Calculated properties

We ran r2SCAN on an ordered alloy with Sc substituting for 1 of 2 Al atoms in AlN (space group P6_3mc, no. 186) (wurtzite, charge-neutral AlScN2 supercell, space group P3m1, Sc occupying entire (0001) planes) (remark: good to about 1 Å³) and found that its (V_alloy − V_host) per Sc atom is 7.8 Å^3.